First-principles data

Y2Sc2Te2Se3S2 [P-1], temperature: 600, bands: hse06, carriers: holes, doping: 19 / AMSET without the carriers' screening of phonons (r²SCAN's bands fitted to HSE06's, with spin-orbit coupling) / AMSET hole drift mobility at T = 600 K: 142 cm² V⁻¹ s⁻¹ / second-best-axis μ_p at 600 K computed with AMSET: 4 cm² V⁻¹ s⁻¹ / ratio of POP to total scattering rate for holes in the pristine crystal at T = 600 K: 59 % / polar optical phonon scattering rate of holes in the pure crystal at 600 K: 71.4 per ps / μ_h (p = 10¹⁹ cm⁻³, 600 K, AMSET): 123 cm² V⁻¹ s⁻¹ / electrical conductivity σ computed with AMSET for 10¹⁹ cm⁻³ hole doping at 600 K: 198 S/cm
Li3Ta3OS2F12 [P4/n] / r²SCANh / cell volume per atom: 15.8 Å3/atom